Computed values

crystal & symmetry & functional & volume [Å³ per atom] \\
\hline
Cd₃Zn₁₂RuSe₁₆ & I4̄2m & r2SCANh & 23.8 \\
WSi & P2₁3 & DFT (r2SCAN) & 14.3 \\